Relaxed structures from a DFT study of an O vacancy near the interface of Al2O3 on In0.5Ga0.5As(110)

They can include metastable forms and reference structures, such as a clean host or a free molecule. Learned potentials proposed many of the starting structures, and made any amorphous part.

A periodic cell (Al60As54Ga30H4In24O89, charge +1, net moment 1 μB), relaxed in HSE06:
261
Lattice="11.849 0 0 0 12.4576 0 0.4713 -0.3127 30.4117" pbc="T T T"
As 1.803 8.194 0.047
As 2.07 4.124 0.107
As 7.398 8.242 0.171
Ga 3.176 10.198 0.257
Ga 3.548 2.177 0.388
As 7.787 4.076 0.429
Ga 3.39 6.303 0.383
Ga 9.066 1.858 0.634
Ga 8.907 6.397 0.579
Ga 9.02 9.955 0.729
As 7.815 12.207 0.812
H 8.677 12.231 2.063
In 0.463 12.388 2.136
In 0.339 4.095 2.206
In 0.421 8.209 2.298
As 10.562 6.18 2.401
As 4.504 10.252 2.397
As 10.656 1.978 2.469
In 6.168 8.229 2.473
As 10.669 10.284 2.498
As 4.664 2.082 2.552
In 6.244 4.158 2.558
As 4.575 6.161 2.552
In 5.987 12.335 2.699
As 1.796 4.114 4.435
As 1.838 12.392 4.409
Ga 3.165 2.045 4.548
Ga 9.207 6.183 4.545
As 1.832 8.208 4.51
As 7.813 8.254 4.513
Ga 3.174 10.292 4.501
Ga 9.18 1.996 4.569
As 7.847 4.099 4.59
Ga 3.222 6.158 4.592
Ga 9.196 10.331 4.572
As 7.767 12.386 4.626
In 0.258 -0.055 6.546
As 4.543 2.029 6.631
As 10.505 2.008 6.646
In 0.233 4.097 6.57
In 6.179 4.086 6.646
As 4.582 6.163 6.647
As 10.498 6.175 6.649
In 0.237 8.248 6.599
In 6.184 8.249 6.601
As 4.564 10.318 6.569
In 6.149 -0.05 6.703
As 10.507 10.333 6.651
As 1.809 -0.052 8.666
Ga 3.165 2.037 8.729
Ga 9.11 2.023 8.734
As 1.791 4.108 8.689
As 7.738 4.093 8.744
Ga 3.175 6.18 8.704
Ga 9.104 6.178 8.735
As 1.805 8.257 8.689
As 7.739 8.256 8.712
Ga 3.185 10.328 8.655
Ga 9.101 10.343 8.719
As 7.726 -0.042 8.779
As 4.547 10.336 10.719
In 0.207 -0.045 10.773
As 4.495 2.036 10.84
As 10.452 2.033 10.818
In 0.207 4.103 10.808
In 6.116 4.096 10.821
As 4.53 6.176 10.769
As 10.454 6.181 10.828
In 6.125 8.25 10.794
In 0.199 8.27 10.784
As 10.435 10.342 10.794
In 6.104 -0.021 10.858
Ga 3.156 6.196 12.829
Ga 3.206 10.343 12.798
Ga 8.973 10.369 12.821
As 1.786 -0.073 12.877
Ga 9.039 2.044 12.889
As 1.801 4.114 12.904
As 7.655 4.122 12.94
Ga 9.048 6.19 12.906
As 7.658 8.247 12.918
As 1.797 8.278 12.854
As 7.638 0.004 12.97
Ga 3.148 2.017 12.965
In 11.887 -0.095 14.849
As 4.612 10.417 14.828
As 10.489 2.073 14.906
In 11.993 8.35 14.904
As 10.299 10.308 14.861
In 6.005 4.096 15.019
In 12.065 4.135 14.996
As 4.403 6.186 14.96
As 10.454 6.209 14.975
In 6.033 8.24 15.012
As 4.464 2.007 15.127
In 6.268 0.015 15.269
Ga 2.633 6.474 16.697
Ga 3.077 10.335 16.72
As 1.628 -0.089 16.923
As 7.871 3.921 16.914
Ga 8.937 10.299 16.94
Ga 2.798 2.039 17.02
Ga 8.989 6.101 16.975
As 1.419 8.523 17.119
Ga 9.477 1.892 17.166
As 7.546 8.132 17.196
As 1.475 4.271 17.317
As 7.814 0.021 17.429
H 4.041 10.457 17.976
H 7.076 4.011 18.197
O 10.725 2.762 18.417
O 3.57 6.641 18.366
O 10.273 9.973 18.367
O 3.352 1.455 18.936
O 9.908 5.535 18.858
Al 11.234 4.374 19.017
O 10.386 0.438 19.161
O 4.963 4.059 19.208
Al 2.053 0.141 19.306
Al 10.923 11.322 19.288
Al 3.766 5.282 19.436
Al 3.805 7.848 19.625
Al 6.974 8.451 19.681
O 5.102 9.035 19.669
Al 9.666 9.103 19.801
O 7.975 9.878 19.79
O 0.743 11.165 19.77
O 8.687 7.656 19.92
Al 11.097 1.798 19.966
Al 3.969 2.676 20.035
O 6.194 11.588 20.17
O 1.044 1.344 20.303
O 2.751 4.08 20.265
Al 8.939 6.015 20.26
O 3.148 11.281 20.291
O 2.244 8.379 20.398
Al 4.794 10.62 20.426
O 5.854 2.297 20.53
Al 6.177 4.014 20.501
O 0.716 5.728 20.482
O 7.293 5.373 20.597
O 4.464 6.499 20.577
Al 1.837 10.116 20.59
O 10.882 3.594 20.696
O 11.221 8.528 20.755
Al 6.238 0.679 20.896
O 10.003 10.72 20.854
Al 8.023 11.206 20.861
Al 0.748 7.401 20.958
O 7.975 0.532 21.188
Al 1.643 4.624 21.521
O 6.63 7.955 21.473
O 3.469 2.129 21.722
Al 5.855 6.334 21.688
O 10.616 1.232 21.76
Al 1.775 1.773 21.833
O 9.796 5.926 21.874
O 5.398 4.515 22.023
Al 11.135 9.958 22.044
O 5.19 0.413 22.243
Al 10.19 4.194 22.213
O 1.151 9.984 22.222
O 4.897 10.219 22.217
Al 8.956 1.424 22.28
O 1.067 3.209 22.536
O 7.623 10.53 22.512
O 8.707 3.173 22.624
Al 6.356 9.251 22.634
O 2.577 5.414 22.788
O 0.512 7.085 22.768
O 1.337 0.521 23.047
Al 10.57 7.174 22.997
Al 11.392 0.438 23.121
Al 4.694 1.99 23.067
O 10.369 8.895 23.246
O 5.111 6.613 23.257
Al 4.266 5.025 23.446
O 10.978 11.255 23.373
Al 4.676 11.624 23.4
O 8.863 0.449 23.762
O 6.437 2.046 23.842
O 11.043 4.36 23.758
Al 1.916 9.656 23.788
O 2.805 8.158 23.9
Al 1.89 6.592 23.96
Al 7.579 3.391 24.102
Al 7.861 11.398 24.069
O 4.198 3.399 24.159
O 3.919 0.79 24.264
Al 0.425 3.045 24.314
O 6.035 8.742 24.276
O 3.218 10.818 24.294
O 11.126 1.595 24.43
O 6.137 11.739 24.449
Al 4.426 7.655 24.504
Al 2.186 0.635 24.615
O 10.037 6.715 24.612
O 6.843 4.772 24.723
Al 10.659 10.037 24.658
O 3.531 6.014 24.983
O 0.652 9.704 24.983
O 8.775 10.26 25.026
O 1.923 2.304 25.081
Al 6.225 0.907 25.217
Al 11.142 5.369 25.237
Al 9.47 1.305 25.265
O 8.722 2.921 25.387
O 0.824 6.335 25.41
Al 3.645 2.682 25.698
O 7.777 0.461 25.992
Al 6.45 8.476 25.984
O 1.922 -0.226 26.128
O 7.43 6.991 26.113
Al 9.176 6.984 26.146
Al 3.163 10.982 26.09
O 4.699 8.288 26.241
O 5.204 1.82 26.339
Al 6.741 5.297 26.366
O 10.692 10.253 26.428
Al 3.695 5.568 26.7
O 10.07 5.55 26.711
Al 8.907 10.039 26.829
O 10.009 1.413 26.916
O 3.084 3.911 26.893
Al 0.562 9.88 26.852
O 4.512 11.614 26.936
O 2.417 9.67 26.977
O 7.001 9.8 27.002
O 5.292 5.591 27.148
Al 8.84 3.032 27.203
Al 1.097 6.703 27.192
O 9.346 8.31 27.284
O 2.81 6.91 27.457
O 7.505 4.194 27.55
O 12.06 8.192 27.584
Al 3.596 8.503 27.681
Al 7.902 0.272 27.769
O 3.14 1.451 27.801
Al 1.669 0.292 27.939
Al 4.877 0.964 27.911
O 0.66 5.2 27.932
Al 5.677 10.651 27.887
O 0.815 1.913 28.039
O 9.015 11.396 28.008
O 12.265 11.401 28.021
Al 2.217 3.035 28.202
O 7.93 1.914 28.305
Al 10.968 1.873 28.283
Al 10.835 5.126 28.28
O 6.301 -0.219 28.387
O 10.226 3.482 28.35
Al 10.575 8.171 28.6
O 4.642 9.499 28.756
Al 10.65 11.428 28.803
Al 6.819 3.154 28.951
O 5.316 2.215 29.198
O 10.426 6.516 29.293
O 10.611 0.665 29.503
O 10.555 9.736 29.457
H 4.992 5.946 29.707
As 2.646 -0.268 30.332

A periodic cell (Al60As54Ga30H4In24O89), relaxed in HSE06:
261
Lattice="11.849 0 0 0 12.4576 0 0.4713 -0.3127 30.4117" pbc="T T T"
As 1.613 4.143 0.192
As 1.637 8.23 0.197
As 7.391 8.245 0.18
As 1.643 -0.002 0.309
As 7.818 4.123 0.436
Ga 3.091 6.176 0.509
Ga 9.091 1.9 0.654
Ga 8.919 6.428 0.662
Ga 8.973 10.013 0.723
Ga 2.732 10.308 0.828
As 7.771 12.269 0.831
Ga 2.751 2.126 0.897
H 8.588 12.278 2.11
In 0.247 4.129 2.413
In 0.29 8.213 2.445
In 6.13 4.163 2.514
In 6.082 8.209 2.467
In 0.191 12.364 2.497
As 10.507 2.031 2.64
As 4.476 2.117 2.635
As 4.459 6.167 2.591
As 10.456 6.193 2.569
As 10.477 10.243 2.642
As 4.429 10.257 2.603
In 5.86 12.399 2.694
As 1.716 4.118 4.616
As 7.68 4.106 4.627
Ga 9.05 6.19 4.639
As 1.756 8.217 4.624
As 7.646 8.245 4.589
As 1.746 12.397 4.627
Ga 9.018 2.015 4.652
Ga 3.086 2.052 4.709
Ga 3.148 6.156 4.672
Ga 3.092 10.306 4.691
Ga 9.014 10.315 4.656
As 7.615 12.4 4.669
In 0.143 -0.05 6.697
As 10.387 2.015 6.721
In 0.128 4.097 6.694
In 6.082 4.096 6.717
As 4.485 6.164 6.74
As 10.389 6.174 6.724
In 0.13 8.248 6.675
In 6.076 8.239 6.694
As 4.485 10.321 6.726
As 10.391 10.333 6.708
In 6.063 -0.047 6.779
As 4.469 2.03 6.767
As 1.724 -0.051 8.787
As 7.661 -0.046 8.843
Ga 3.081 2.035 8.831
Ga 9.033 2.024 8.807
As 1.706 4.103 8.793
As 7.664 4.094 8.807
Ga 3.081 6.177 8.777
Ga 9.03 6.175 8.807
As 1.713 8.255 8.763
As 7.668 8.251 8.778
Ga 3.091 10.326 8.768
Ga 9.028 10.335 8.778
As 4.472 6.171 10.816
As 4.491 10.328 10.798
As 10.376 10.336 10.845
In 6.046 -0.03 10.913
In 11.986 -0.047 10.873
As 4.447 2.03 10.911
As 10.384 2.028 10.891
In 6.058 4.094 10.882
In 11.989 4.093 10.898
As 10.395 6.173 10.89
In 6.064 8.241 10.85
In 11.983 8.262 10.857
As 1.758 -0.08 12.939
Ga 3.119 6.183 12.87
As 1.762 8.266 12.904
Ga 3.167 10.331 12.866
Ga 8.922 10.361 12.852
As 7.591 -0.006 13.018
Ga 3.119 2.008 13.021
Ga 8.986 2.037 12.955
As 1.772 4.099 12.957
As 7.61 4.116 12.997
Ga 9.003 6.179 12.954
As 7.618 8.237 12.956
In 11.856 -0.101 14.882
In 11.953 8.336 14.934
As 10.276 10.302 14.864
As 4.588 10.401 14.882
As 10.465 2.064 14.954
In 12.047 4.116 15.036
As 4.385 6.174 14.982
As 10.441 6.185 14.993
In 6.009 8.225 15.043
In 5.995 4.093 15.092
As 4.457 2.002 15.161
In 6.242 0.004 15.315
Ga 2.612 6.459 16.693
Ga 3.026 10.315 16.741
As 1.618 -0.085 16.93
Ga 8.937 10.292 16.936
Ga 2.801 2.038 17.028
As 7.896 3.885 16.956
Ga 9.02 6.062 17.002
As 1.38 8.492 17.143
Ga 9.537 1.851 17.244
As 7.578 8.098 17.172
As 1.486 4.26 17.328
As 7.823 0.014 17.445
H 3.981 10.425 18.006
H 7.128 4.002 18.254
O 3.586 6.634 18.331
O 10.331 9.987 18.305
O 10.769 2.801 18.448
O 3.389 1.452 18.911
O 9.961 5.541 18.85
O 10.449 0.463 19.088
O 4.981 4.053 19.147
Al 11.308 4.412 19.07
Al 10.979 11.337 19.228
Al 2.091 0.144 19.301
Al 3.796 5.279 19.403
Al 3.86 7.843 19.576
Al 7.038 8.442 19.619
O 5.16 9.021 19.581
Al 9.735 9.102 19.737
O 8.045 9.87 19.696
O 0.789 11.177 19.745
O 8.761 7.657 19.881
Al 11.142 1.811 19.963
Al 4.012 2.679 20.004
O 6.261 11.56 20.076
O 2.776 4.083 20.233
O 1.088 1.368 20.279
Al 8.998 6.022 20.253
O 2.295 8.363 20.349
Al 4.85 10.606 20.331
O 3.195 11.273 20.255
O 5.923 2.292 20.44
Al 6.236 4.008 20.408
O 0.715 5.707 20.418
O 7.348 5.375 20.538
O 4.525 6.496 20.517
Al 1.884 10.102 20.538
O 10.917 3.603 20.729
O 11.281 8.533 20.68
Al 6.301 0.665 20.773
O 10.063 10.727 20.782
Al 8.091 11.192 20.778
Al 0.787 7.393 20.898
O 8.029 0.515 21.13
O 6.694 7.942 21.391
Al 1.662 4.625 21.49
Al 5.935 6.318 21.603
O 10.657 1.214 21.717
O 3.524 2.144 21.684
Al 1.828 1.806 21.804
O 5.445 4.503 21.922
O 9.827 5.921 21.877
Al 11.182 9.951 21.984
O 5.21 0.4 22.079
O 4.971 10.174 22.104
Al 8.995 1.403 22.244
Al 10.191 4.183 22.241
O 1.187 9.957 22.156
O 7.75 10.476 22.407
O 1.119 3.227 22.536
Al 6.448 9.248 22.549
O 8.721 3.135 22.614
O 2.633 5.443 22.707
O 0.567 7.068 22.71
O 1.395 0.527 22.977
Al 4.804 1.959 22.995
Al 10.63 7.157 22.995
Al 11.448 0.437 23.087
O 5.195 6.591 23.17
O 10.424 8.882 23.188
Al 4.742 11.591 23.238
Al 4.324 5.026 23.337
O 11.044 11.246 23.308
O 8.939 0.426 23.72
Al 1.959 9.66 23.72
O 11.076 4.347 23.764
O 2.886 8.179 23.822
O 6.431 1.947 23.888
Al 1.971 6.615 23.9
O 4.263 3.407 24.034
Al 7.944 11.379 23.963
Al 7.568 3.284 24.117
O 3.204 10.887 24.131
O 4.068 0.737 24.169
O 6.133 8.725 24.181
O 6.242 11.678 24.184
Al 0.448 3.035 24.33
O 11.172 1.576 24.403
Al 4.521 7.645 24.398
Al 2.328 0.574 24.491
O 10.133 6.71 24.616
Al 10.715 10.037 24.604
O 6.898 4.733 24.664
O 3.593 6.03 24.898
O 0.691 9.677 24.913
O 2.043 2.244 25.01
O 8.866 10.272 24.961
Al 9.48 1.27 25.236
Al 11.241 5.334 25.249
Al 5.986 0.645 25.279
O 8.784 2.899 25.359
O 0.906 6.38 25.367
Al 3.716 2.785 25.578
Al 6.546 8.488 25.897
O 2.032 -0.216 26.019
O 7.704 0.441 25.954
Al 3.317 11.029 25.97
O 7.515 6.989 26.067
Al 9.264 7.004 26.142
O 4.814 8.163 26.118
O 5.022 1.799 26.344
Al 6.827 5.293 26.294
O 4.927 11.468 26.298
O 10.77 10.297 26.38
Al 3.757 5.6 26.63
O 2.959 3.992 26.671
O 10.177 5.595 26.723
O 2.519 9.706 26.814
Al 0.654 9.937 26.767
Al 8.981 10.078 26.785
O 10.046 1.391 26.886
Al 1.207 3.629 26.861
O 7.132 9.8 26.914
O 5.345 5.422 27.072
Al 1.176 6.793 27.118
Al 8.943 3.03 27.16
O 9.449 8.341 27.27
O 2.885 6.955 27.423
O 7.696 4.288 27.494
Al 3.728 8.556 27.505
O 12.152 8.253 27.564
Al 7.913 0.322 27.72
O 0.904 1.992 27.694
Al 5.752 10.72 27.677
Al 1.735 0.34 27.776
O 0.714 5.189 27.791
O 0.498 11.458 27.945
O 9.067 11.448 27.975
Al 4.945 1.193 28.087
O 3.368 0.545 28.21
Al 11.079 1.85 28.22
O 6.272 -0.141 28.292
O 8.009 1.969 28.275
O 10.373 3.485 28.286
Al 10.865 5.169 28.311
O 4.735 9.568 28.462
Al 10.67 8.228 28.604
Al 10.724 11.47 28.769
Al 6.928 3.296 28.869
O 5.41 2.545 29.04
O 10.542 6.567 29.311
O 10.71 0.702 29.483
O 10.59 9.794 29.465
H 4.636 5.865 29.769
